{"compound": "orthorhombic Y2RuIrGa", "space_group": "No. 44", "method": "r²SCAN", "single-crystal elastic constant C44 [GPa]": 18.9, "single-crystal elastic constant C55 [GPa]": 48.3, "single-crystal elastic constant C66 [GPa]": 45.8}